{"compound": "SiO2 on the (0001) and (000-1) surfaces of 4H-SiC", "system": "C atom (bonded to 3 C at 1.57 to 1.58 Å; 0.5 Å from the defect's centre; 3.4 Å into the 4H-SiC from the interface at the C face (000-1) of 4H-SiC) at a Si vacancy (charge +1; spin moment 1 μB; 3.8 Å into the 4H-SiC from the interface at the C face (000-1) of 4H-SiC) in a stack", "method": "HSE06 hybrid DFT", "remark": "one small model of the interface; atoms move off their sites", "ground-state intrinsic atomic orbital (IAO) charge on the carbon atom [e]": -0.05}